First-principles data

formula & space group & functional & result \\
\hline
Pt$_{2}$AuS$_{4}$ & P2/m & r2SCAN & electron m* (∥ b) 0.26 m0; conduction-band effective mass at 11° from [101] 0.31 m0; conduction-band effective mass at 7° from [10$\bar{1}$] 0.46 m0 \\
AcAlNpO$_{6}$ & P312 & r2SCAN & m$_{e}$* in the ab plane 8.2 m0; m$_{e}$* along c 26 m0 \\
BaAu2GeTe2Se2 & C2 & r²SCAN+rVV10 & electron effective mass along a direction 3° from [001] 0.51 m0; electron m* (∥ b) 0.67 m0; effective electron mass at 3° to the a* axis 0.90 m0 \\
LiInSnCl6 & P-31c & r²SCAN+rVV10 & m$_{e}$* in the ab plane 1.1 m0; m$_{e}$* along c 0.98 m0 \\
La$_{4}$Te$_{3}$S$_{4}$ & C2/m & r²SCAN+rVV10 & [10$\bar{1}$]-direction electron mass 0.21 m0; [101]-direction electron mass 3.1 m0; electron m* (∥ b) 4.5 m0 \\
FrGaHP$_{3}$O$_{10}$ & C2 & r2SCAN & conduction-band effective mass at 4° from [10$\bar{1}$] 0.45 m0; electron m* (∥ b) 0.49 m0; electron m* at 23° relative to the a–b plane normal 0.50 m0 \\
C$_{20}$H$_{20}$N$_{6}$O$_{8}$Zn & P$\bar{1}$ & r²SCAN+rVV10 & conduction-band effective mass 12° off the ac-plane normal 3.6 m0; electron mass 2° off the a-axis 11 m0 \\
Sr$_{3}$HoRhO$_{6}$ & R$\bar{3}$c & r2SCAN & m$_{e}$* in the ab plane 6.4 m0; m$_{e}$* along c 4.1 m0 \\